CaRb2Cl2I2 (space group #139), at 3 GPa by HSE06 → calculated band-gap energy 5.6 eV
AgRbH2I4 (space group #23) by PBEsol+D3 (remark: doubtful) → hole effective mass mh* harmonically averaged over directions 0.855 m₀
half-Heusler IrHfAs by HSE12s → conduction-band effective mass 0.07 m₀
CaAg2Sn (space group Fm-3m) by PET-MAD-S 1.6 (machine-learned potential) → V/N 21 A^3/atom